Computed values

1. wurtzite Al0.67Sc0.33N with As on 4.17% of the anion sites, stress-free, one quasi-random Al32Sc16N46As2 cell, single domain: DFT (LDA) (remark: not checked against measurements) stiffness tensor element c11 294 GPa, stiffness tensor element c12 152 GPa, stiffness tensor element c13 124 GPa, stiffness tensor element c33 226 GPa, stiffness tensor element c44 89 GPa
2. wurtzite GaN with Lu on 16.7% of the cation sites, (0001) film at 0% biaxial strain, one quasi-random Ga40Lu8N48 cell, single domain: DFT-PBEsol (remark: not checked against measurements) stiffness tensor element c11 287 GPa, stiffness tensor element c12 128 GPa, stiffness tensor element c13 110 GPa, stiffness tensor element c33 280 GPa, stiffness tensor element c44 76 GPa
3. polar orthorhombic (Pca21) Hf0.5Zr0.5O2 with Sc on 6.25% of the cation sites and compensating vacancies on 1.56% of the O sites, (001) film at +3% biaxial strain, one quasi-random Hf15Zr15Sc2O63 cell, single domain, axis 1 the long one and 3 along the polarization as counted from fluorite: DFT (LDA) (remark: not checked against measurements) stiffness tensor element c11 247 GPa, stiffness tensor element c22 351 GPa, stiffness tensor element c33 333 GPa, stiffness tensor element c23 106 GPa, stiffness tensor element c13 77 GPa, stiffness tensor element c12 68 GPa
4. Ga-doped wurtzite Al0.75Sc0.25N with Ga on 16.7% of cation sites, (0001) film, equibiaxial strain -2%, one SQS realization (Al28Sc12Ga8N48), single polarization domain: DFT-r2SCAN (remark: not checked against measurements) stiffness tensor element c11 346 GPa, stiffness tensor element c12 162 GPa, stiffness tensor element c13 130 GPa, stiffness tensor element c33 312 GPa, stiffness tensor element c44 88 GPa
5. wurtzite AlN with 25% B on the cation sublattice, the B atoms occupying only every other basal plane, σ = 0, Al36B12N48 supercell, monodomain: r2SCAN+rVV10 (remark: not checked against measurements) stiffness tensor element c11 397 GPa, stiffness tensor element c12 136 GPa, stiffness tensor element c13 121 GPa, stiffness tensor element c33 431 GPa, stiffness tensor element c44 131 GPa
6. yttrium-doped ZrO2 in the polar Pca2_1 phase, Y on 6.25% of cation sites with compensating V_O on 1.56% of O sites, (001) thin film under -3% epitaxial strain, equal biaxial, one Zr30Y2O63 SQS supercell, single-domain, Cartesian 1 along the longest lattice vector of the polar cell, 3 along +P with fluorite as the zero of polarization: r2SCAN+rVV10 (remark: not checked against measurements) stiffness tensor element c11 441 GPa, stiffness tensor element c22 372 GPa, stiffness tensor element c33 413 GPa, stiffness tensor element c23 153 GPa, stiffness tensor element c13 147 GPa, stiffness tensor element c12 216 GPa
7. polar orthorhombic (Pca21) ZrO2 with Sc on 3.12% of the cation sites and Ta on 3.12% of the cation sites, stress-free, one quasi-random Zr30ScTaO64 cell, single domain, axis 1 the long one and 3 along the polarization as counted from fluorite: DFT (LDA) (remark: not checked against measurements) stiffness tensor element c11 402 GPa, stiffness tensor element c22 393 GPa, stiffness tensor element c33 373 GPa, stiffness tensor element c23 132 GPa, stiffness tensor element c13 127 GPa, stiffness tensor element c12 165 GPa
8. wurtzite Al0.75Sc0.25N with Lu on 4.17% of the cation sites, stress-free, one quasi-random Al34Sc12Lu2N48 cell, single domain: DFT-r2SCAN (remark: not checked against measurements) stiffness tensor element c11 317 GPa, stiffness tensor element c12 144 GPa, stiffness tensor element c13 127 GPa, stiffness tensor element c33 241 GPa, stiffness tensor element c44 102 GPa
9. polar orthorhombic (space group No. 29) Hf0.5Zr0.5O2 co-substituted with Al (12.5% of cation sites) and Ti (6.25% of cation sites) plus compensating O-site vacancies (3.12% of O sites), zero stress, single Hf13Zr13Al4Ti2O62 SQS, single domain, axis 1 ∥ long axis, axis 3 ∥ P (fluorite reference): DFT-r2SCAN (remark: not checked against measurements; the polar phase is strongly distorted; a more distorted form of the stress-free polar phase is lower) stiffness tensor element c11 213 GPa, stiffness tensor element c22 324 GPa, stiffness tensor element c33 289 GPa, stiffness tensor element c23 103 GPa, stiffness tensor element c13 26 GPa, stiffness tensor element c12 91 GPa
10. Y-doped wurtzite Al0.75Sc0.25N with Y on 16.7% of cation sites, unstressed single-domain crystal, disorder represented by a single Al28Sc12Y8N48 quasirandom cell: DFT-HSE06 (remark: not checked against measurements) stiffness tensor element c11 267 GPa, stiffness tensor element c12 142 GPa, stiffness tensor element c13 129 GPa, stiffness tensor element c33 191 GPa, stiffness tensor element c44 93 GPa
11. samarium-doped HfO2 in the polar Pca2_1 phase, Sm on 6.25% of cation sites with compensating V_O on 1.56% of O sites, zero stress, single Hf30Sm2O63 SQS, single domain, axis 1 ∥ long axis, axis 3 ∥ P (fluorite reference): DFT-HSE06 (remark: not checked against measurements) stiffness tensor element c11 349 GPa, stiffness tensor element c22 395 GPa, stiffness tensor element c33 392 GPa, stiffness tensor element c23 127 GPa, stiffness tensor element c13 103 GPa, stiffness tensor element c12 136 GPa
12. polar orthorhombic (Pca21) Hf0.5Zr0.5O2 with La on 6.25% of the cation sites and compensating vacancies on 1.56% of the O sites, (111) film at +3% biaxial strain, one quasi-random Hf15Zr15La2O63 cell, single domain, axis 1 the long one and 3 along the polarization as counted from fluorite: DFT (LDA) (remark: not checked against measurements) stiffness tensor element c11 270 GPa, stiffness tensor element c22 334 GPa, stiffness tensor element c33 344 GPa, stiffness tensor element c23 102 GPa, stiffness tensor element c13 77 GPa, stiffness tensor element c12 86 GPa
13. Zn and Ti co-doped wurtzite AlN (16.7% and 16.7% of cation sites, respectively), (0001) film, equibiaxial strain -1%, one SQS realization (Al32Zn8Ti8N48), single polarization domain: DFT-PBEsol (remark: not checked against measurements) stiffness tensor element c11 330 GPa, stiffness tensor element c12 150 GPa, stiffness tensor element c13 124 GPa, stiffness tensor element c33 303 GPa, stiffness tensor element c44 84 GPa
14. gadolinium-doped ZrO2 in the polar Pca2_1 phase, Gd on 6.25% of cation sites with compensating V_O on 1.56% of O sites, (111) thin film under -1% epitaxial strain, equal biaxial, one Zr30Gd2O63 SQS supercell, single-domain, Cartesian 1 along the longest lattice vector of the polar cell, 3 along +P with fluorite as the zero of polarization: DFT-PBEsol (remark: not checked against measurements) stiffness tensor element c11 356 GPa, stiffness tensor element c22 373 GPa, stiffness tensor element c33 378 GPa, stiffness tensor element c23 137 GPa, stiffness tensor element c13 128 GPa, stiffness tensor element c12 158 GPa
15. Ca-doped wurtzite ZnO with Ca on 25% of cation sites, (0001) film, equibiaxial strain -3%, one SQS realization (Zn36Ca12O48), single polarization domain: DFT-PBEsol (remark: not checked against measurements) stiffness tensor element c11 165 GPa, stiffness tensor element c12 111 GPa, stiffness tensor element c13 102 GPa, stiffness tensor element c33 188 GPa, stiffness tensor element c44 22 GPa
16. cobalt-doped ZrO2 in the polar Pca2_1 phase, Co on 3.12% of cation sites with compensating V_O on 1.56% of O sites, zero stress, single Zr31CoO63 SQS, single domain, axis 1 ∥ long axis, axis 3 ∥ P (fluorite reference): DFT (LDA) (remark: not checked against measurements; the gap is narrow, which makes responses unsure) stiffness tensor element c11 370 GPa, stiffness tensor element c22 372 GPa, stiffness tensor element c33 366 GPa, stiffness tensor element c23 126 GPa, stiffness tensor element c13 121 GPa, stiffness tensor element c12 150 GPa
17. polar orthorhombic (space group No. 29) ZrO2 co-substituted with Y (6.25% of cation sites) and Sc (6.25% of cation sites) plus compensating O-site vacancies (3.12% of O sites), zero stress, single Zr28Y2Sc2O62 SQS, single domain, axis 1 ∥ long axis, axis 3 ∥ P (fluorite reference): DFT-r2SCAN (remark: not checked against measurements; a more distorted form of the stress-free polar phase is lower) stiffness tensor element c11 327 GPa, stiffness tensor element c22 368 GPa, stiffness tensor element c33 378 GPa, stiffness tensor element c23 127 GPa, stiffness tensor element c13 106 GPa, stiffness tensor element c12 133 GPa
18. Pca2₁ HfO2 with 12.5% Nb on cation sites and 6.25% N on anion sites, zero stress, single Hf28Nb4O60N4 SQS, single domain, axis 1 ∥ long axis, axis 3 ∥ P (fluorite reference): DFT (LDA) (remark: not checked against measurements) stiffness tensor element c11 434 GPa, stiffness tensor element c22 424 GPa, stiffness tensor element c33 416 GPa, stiffness tensor element c23 147 GPa, stiffness tensor element c13 137 GPa, stiffness tensor element c12 171 GPa
19. wurtzite-structure AlN, (0001) thin film under 0% epitaxial strain, equal biaxial, single domain: DFT-r2SCAN (remark: not checked against measurements) stiffness tensor element c11 407 GPa, stiffness tensor element c12 138 GPa, stiffness tensor element c13 105 GPa, stiffness tensor element c33 384 GPa, stiffness tensor element c44 123 GPa
20. Ca-doped polar orthorhombic (Pca2_1) ZrO2 with Ca on 3.12% of cation sites, compensating vacancies on 1.56% and uncompensated vacancies on 1.56% of the O sites, zero stress, single Zr31CaO62 SQS, single domain, axis 1 ∥ long axis, axis 3 ∥ P (fluorite reference): DFT-PBEsol (remark: not checked against measurements) stiffness tensor element c11 347 GPa, stiffness tensor element c22 354 GPa, stiffness tensor element c33 349 GPa, stiffness tensor element c23 123 GPa, stiffness tensor element c13 115 GPa, stiffness tensor element c12 143 GPa
21. Ca and Zr co-doped wurtzite AlN (8.33% and 8.33% of cation sites, respectively), unstressed single-domain crystal, disorder represented by a single Al40Ca4Zr4N48 quasirandom cell: r2SCAN+rVV10 (remark: not checked against measurements) stiffness tensor element c11 327 GPa, stiffness tensor element c12 139 GPa, stiffness tensor element c13 117 GPa, stiffness tensor element c33 288 GPa, stiffness tensor element c44 99 GPa
22. polar orthorhombic (Pca21) ZrO2 with Ce on 6.25% of the cation sites, (111) thin film under +2% epitaxial strain, equal biaxial, one Zr30Ce2O64 SQS supercell, single-domain, Cartesian 1 along the longest lattice vector of the polar cell, 3 along +P with fluorite as the zero of polarization: DFT-r2SCAN (remark: not checked against measurements) stiffness tensor element c11 253 GPa, stiffness tensor element c22 358 GPa, stiffness tensor element c33 359 GPa, stiffness tensor element c23 112 GPa, stiffness tensor element c13 66 GPa, stiffness tensor element c12 89 GPa
23. wurtzite ZnO with Se on 8.33% of the anion sites, stress-free, Zn48O44Se4 cell, single domain: DFT (LDA) (remark: not checked against measurements) stiffness tensor element c11 202 GPa, stiffness tensor element c12 123 GPa, stiffness tensor element c13 112 GPa, stiffness tensor element c33 229 GPa, stiffness tensor element c44 36 GPa
24. wurtzite AlN with 16.7% La on the cation sublattice, the La atoms filling neighboring basal planes in turn, σ = 0, Al40La8N48 supercell, monodomain: DFT-HSE06 (remark: not checked against measurements) stiffness tensor element c11 285 GPa, stiffness tensor element c12 118 GPa, stiffness tensor element c13 103 GPa, stiffness tensor element c33 279 GPa, stiffness tensor element c44 21 GPa
25. Zn and Hf co-doped wurtzite AlN (16.7% and 16.7% of cation sites, respectively), (0001) film, equibiaxial strain -2%, one SQS realization (Al32Zn8Hf8N48), single polarization domain: DFT-r2SCAN (remark: not checked against measurements) stiffness tensor element c11 341 GPa, stiffness tensor element c12 158 GPa, stiffness tensor element c13 125 GPa, stiffness tensor element c33 312 GPa, stiffness tensor element c44 85 GPa
26. polar orthorhombic (Pca21) ZrO2 with Ge on 6.25% of the cation sites, (111) film at -1% biaxial strain, one quasi-random Zr30Ge2O64 cell, single domain, axis 1 the long one and 3 along the polarization as counted from fluorite: DFT-r2SCAN (remark: not checked against measurements) stiffness tensor element c11 310 GPa, stiffness tensor element c22 376 GPa, stiffness tensor element c33 383 GPa, stiffness tensor element c23 134 GPa, stiffness tensor element c13 99 GPa, stiffness tensor element c12 125 GPa
27. polar orthorhombic (Pca21) HfO2 with Sr on 3.12% of the cation sites and compensating vacancies on 1.56% of the O sites, (001) film at -1% biaxial strain, one quasi-random Hf31SrO63 cell, single domain, axis 1 the long one and 3 along the polarization as counted from fluorite: r2SCAN+rVV10 (remark: not checked against measurements) stiffness tensor element c11 427 GPa, stiffness tensor element c22 394 GPa, stiffness tensor element c33 402 GPa, stiffness tensor element c23 135 GPa, stiffness tensor element c13 131 GPa, stiffness tensor element c12 174 GPa
28. B-doped wurtzite Al0.75Sc0.25N with B on 8.33% of cation sites, (0001) film, equibiaxial strain +1%, one SQS realization (Al32Sc12B4N48), single polarization domain: DFT-PBEsol (remark: not checked against measurements) stiffness tensor element c11 275 GPa, stiffness tensor element c12 129 GPa, stiffness tensor element c13 117 GPa, stiffness tensor element c33 195 GPa, stiffness tensor element c44 100 GPa
29. Zn and Ti co-doped wurtzite Al0.67Sc0.33N (8.33% and 8.33% of cation sites, respectively), unstressed single-domain crystal, disorder represented by a single Al24Sc16Ti4Zn4N48 quasirandom cell: DFT-HSE06 (remark: not checked against measurements) stiffness tensor element c11 293 GPa, stiffness tensor element c12 150 GPa, stiffness tensor element c13 134 GPa, stiffness tensor element c33 168 GPa, stiffness tensor element c44 99 GPa
30. polar orthorhombic (Pca21) Hf0.5Zr0.5O2 with Ca on 6.25% of the cation sites and compensating vacancies on 3.12% of the O sites, (001) film at -2% biaxial strain, one quasi-random Hf15Zr15Ca2O62 cell, single domain, axis 1 the long one and 3 along the polarization as counted from fluorite: DFT-PBEsol (remark: not checked against measurements) stiffness tensor element c11 386 GPa, stiffness tensor element c22 362 GPa, stiffness tensor element c33 393 GPa, stiffness tensor element c23 144 GPa, stiffness tensor element c13 139 GPa, stiffness tensor element c12 189 GPa
31. Ca-doped wurtzite ZnO with Ca on 8.33% of cation sites, unstressed single-domain crystal, disorder represented by a single Zn44Ca4O48 quasirandom cell: DFT-PBEsol (remark: not checked against measurements) stiffness tensor element c11 191 GPa, stiffness tensor element c12 119 GPa, stiffness tensor element c13 107 GPa, stiffness tensor element c33 184 GPa, stiffness tensor element c44 35 GPa
32. polar orthorhombic (Pca21) HfO2 with Sn on 6.25% of the cation sites, (111) thin film under +2% epitaxial strain, equal biaxial, one Hf30Sn2O64 SQS supercell, single-domain, Cartesian 1 along the longest lattice vector of the polar cell, 3 along +P with fluorite as the zero of polarization: DFT (LDA) (remark: not checked against measurements) stiffness tensor element c11 317 GPa, stiffness tensor element c22 390 GPa, stiffness tensor element c33 383 GPa, stiffness tensor element c23 119 GPa, stiffness tensor element c13 83 GPa, stiffness tensor element c12 117 GPa